We ran r2SCAN+rVV10 on Tl2Nb3Br9 (C2/m) and found that its energy above the hull (EAH) is 0.0 meV atom⁻¹, its E_coh is 3.80 eV atom⁻¹, its calculated density is 5.82 g cm⁻³ and its E_form (SOC) is -1.029 eV atom⁻¹.

When Zr5NiSn3 (P63/mcm) is calculated with r2SCAN, the mean atomic volume is 21.0 Å^3/atom.